bare a-InGaZnO4, surface Ga atom (bonded to 4 O, and to O of the adsorbate; 2.2 Å below the adsorbate-free surface's top heavy atom) beside intact adsorbed RuO4, adsorbate coverage of 0.86 per nm²
functional: HSE06 ΔSCF on r2SCAN+rVV10 geometries
remark: its lab check passed, but had no case like this; one small patch, and a learned potential made the glass
core-level Ga 2p3/2 binding-energy shift (relative to the substrate's own line): 0.65 eV